First-principles data

Within DFT-HSE06, Y$_{2}$C$_{3}$N$_{6}$ [C2/m] ([010] axis strained uniaxially by +1%) is found to have a unit cell dimension a of 14.24 Å, a cell parameter along the b axis of 3.824 Å, a lattice constant c of 5.200 Å, a density of 3.514 g cm⁻³, a mean nearest-neighbour distance of 1.421 Å and a shortest bond length from Y to its first coordination sphere of 2.333 Å.
Within DFT-r2SCAN, NiIn5 [Pmma] is found to have a unit cell dimension a of 8.700 Å, a cell parameter along the b axis of 4.248 Å, a lattice constant c of 7.256 Å, a density of 7.837 g cm⁻³, a mean nearest-neighbour distance of 2.737 Å and a shortest Ni nearest-neighbor distance of 2.595 Å.
Within DFT-r2SCAN, AgCu$_{2}$Al [Pm] ([010] axis strained uniaxially by +1.2%) is found to have a unit cell dimension a of 4.505 Å, a cell parameter along the b axis of 2.813 Å, a lattice constant c of 8.957 Å, a density of 7.856 g cm⁻³, a mean nearest-neighbour distance of 2.576 Å and a shortest bond length from Cu to its first coordination sphere of 2.519 Å.
V$_{3}$SnO$_{8}$ [P2] (+0.75% biaxial strain parallel to (100)) was studied in DFT-r2SCAN, where its unit cell dimension a equals 4.503 Å, its cell parameter along the b axis equals 5.550 Å, its lattice constant c equals 4.975 Å, its density equals 5.336 g cm⁻³, its mean nearest-neighbour distance equals 1.868 Å and its shortest bond length from V to its first coordination sphere equals 1.824 Å.
Within DFT-r2SCAN, Zr$_{2}$CoNi$_{3}$Ge$_{3}$ [Amm2] is found to have a unit cell dimension a of 3.928 Å, a cell parameter along the b axis of 9.989 Å, a lattice constant c of 6.494 Å, a density of 8.281 g cm⁻³, a mean nearest-neighbour distance of 2.469 Å and a shortest bond length from Ni to its first coordination sphere of 2.365 Å.
Within DFT-r2SCAN, CuAl6 [C2/m] (at 5 GPa) is found to have a unit cell dimension a of 4.767 Å, a cell parameter along the b axis of 2.757 Å, a lattice constant c of 15.52 Å, a density of 3.693 g cm⁻³, a mean nearest-neighbour distance of 2.669 Å and a shortest bond length from Al to its first coordination sphere of 2.556 Å.
Within DFT-PBEsol, Mn4Al4Si3Ge [I4mm] (no spin) is found to have a unit cell dimension a of 5.476 Å, a lattice constant c of 11.08 Å, a density of 4.845 g cm⁻³ and a mean nearest-neighbour distance of 2.418 Å.
MnTiF$_{6}$ [Fm$\bar{3}$m] (-0.5% biaxial strain parallel to (111)) was studied in DFT-PBEsol, where its unit cell dimension a equals 7.896 Å, its density equals 2.925 g cm⁻³, its mean nearest-neighbour distance equals 1.900 Å, its shortest bond length from Mn to its first coordination sphere equals 2.073 Å, its longest Mn bond length in the first coordination shell equals 2.073 Å and its ε$_{⊥}$ (normal to the (111) plane) equals 0.717 %. Experiment gives unstrained MnTiF6 (VF3 type, R-3c) a density of 3.09 g/cm³ (powder, X-ray density).